DFT results

With B3LYP-D4/C-PCM, we obtain for the first intermediate in the aqueous cleavage of the Ge-Si bond of GeH(OH)2-SiH3 (a cluster model of SiGe) by F⁻ with NH4⁺ (3 further explicit waters, etchant at 1 mol/L, its parts already together, associative path; at this point: adduct) a Ge-Si bond distance (bond to the leaving group) of 2.389 Å, a germanium–fluorine distance in the new bond of 2.117 Å and an angle subtended at the central atom by the added group and the leaving group of 83 deg.